Q: What does DFT-PBE give for TaAsCl [#164] (remark: doubtful: it includes the strain energy of another functional's geometry)?
A: The energy relative to the P-6m2 ordering with 33% unlike pairs is 8.749 meV/atom.

Q: What does PBEsol0 give for In2SeS [P-3m1] (P3m1 order with 0% unlike pairs) (remark: doubtful: it includes the strain energy of another functional's geometry)?
A: The energy relative to the P-6m2 ordering with 33% unlike pairs is -0.639 meV/atom.

Q: What does DFT-r2SCAN give for TaNbC2 [P-6m2] (P-6m2 order with 100% unlike pairs) (remark: doubtful: it includes the strain energy of another functional's geometry)?
A: The energy relative to the P-6m2 ordering with 33% unlike pairs is -0.392 meV/atom.

Task: estimate the MACE-MPA-0 (machine-learned potential) result for Al2SeS [#187] (P-6m2 atomic arrangement with 0% mixed pairs) (remark: doubtful: it includes the strain energy of another functional's geometry).
Answer: energy relative to the P-6m2 ordering with 33% unlike pairs -6.045 meV/atom